Computed values

- Ni12Pt2MoCr (Cmmm): PBEsol+DMFT largest lasting moment of a d shell in the paramagnet 3.217 μB, largest instantaneous moment of a d shell 3.563 μB
- Al2CuY (C2/m), neutral Cu monovacancy (site 2 of 2), 36-atom cell, from the pure elements: MACE-MPA-0 (machine-learned potential) defect formation energy 0.92 eV
- Ni9Mn3Pd2Fe (Imm2): DFT (PBEsol) density 9.275 g/cm³, mean distance to the nearest neighbour 2.481 Å, lattice constant a 3.473 Å, lattice constant b 7.755 Å, lattice constant c 12.79 Å, mean distance from Fe to its 12 nearest neighbours 2.519 Å
- BaCa2Br6 (P-31m), (11-20) surface, 11.0 Å film: vdW-DF2 (remark: doubtful: it includes the strain energy of another functional's geometry) surface energy 0.32 J/m²
- Ir2BaBAs (100) (I4mm), 9.9 Å film: DFT (PBEsol) work function 3.78 eV
- In3TlCu4Te8 (C2): DFT (PBEsol) volume 29.9 Å³ per atom
- ScOI (C2/m), sheet, 1 layer: HSE06+D3 electron affinity 3.22 eV
- SrBa3 (11-20) (P-6m2), 8.6 Å film: LDA (VWN) (remark: doubtful: it includes the strain energy of another functional's geometry) surface energy 0.44 J/m²